First-principles data

| Compound | Case | Method | Remark | Result |
|---|---|---|---|---|
| interstitially dissolved N in the subsurface region of CoSi(100) terminated by Co and Si | N in its lowest-energy position at 2.15–4.3 Å depth, 1.3 atoms nm⁻² | rev-vdW-DF2 | - | N z-coordinate relative to the top atoms of the clean slab (positive towards vacuum) -2.84 Å; minimum N–Si interatomic distance 1.73 Å; minimum N–Co interatomic distance 1.84 Å; atoms-in-molecules (AIM) charge of nitrogen -1.81 e |
| a-InGaZnO (In:Ga:Zn = 2:1:3) | Ga atom (neighbours O at 1.85, 1.93, 1.94 and 2.05 Å; H at 1.65 Å; nearest metal Zn at 2.70 Å; 1.65 Å from the defect) at interstitial H (charge -1; as H on metal; nearest metals Ga at 1.6 Å, In at 1.9 Å, Zn at 2.7 Å, Zn at 3.0 Å and Ga at 3.2 Å) | r2SCAN | not checked against measurements; a learned potential made the glass; usually not the lowest form at this charge; without the cell's charged background, about 0.2 eV higher per unit of positive charge; with the core hole its sign may differ | Ga 1s XPS binding energy shift (initial-state approximation) referenced to the mean of all Ga sites in the defect-free film -0.11 eV; initial-state Ga 1s core-level binding energy shift relative to the same atom in the defect-free structure 0.09 eV |
| Al_P in single-layer phosphorene without substrate | - | r2SCAN+rVV10 with spin–orbit coupling | such values missed their lab check | (−/0) charge transition level above the VBM 1.29 eV; (−/0) charge transition level below the CBM -0.26 eV; Fermi-level position of the 0/-1 charge-state transition, with the vacuum level as zero -3.90 eV |
| Lu-substituted wurtzite GaN (33.3% cation-site substitution) | (0001) epitaxial film, biaxial strain of -1%, alloy modelled by one Ga32Lu16N48 SQS, spatially uniform P reversal passing through hexagonal BN-like layers | LDA | the same calculation in r2SCAN+rVV10 missed its lab check; real films switch at far lower fields | homogeneous-switching coercive field from the path's steepest slope, forward 31.8 MV/cm; intrinsic coercive field from the maximum slope of the switching path, backward 32.0 MV/cm |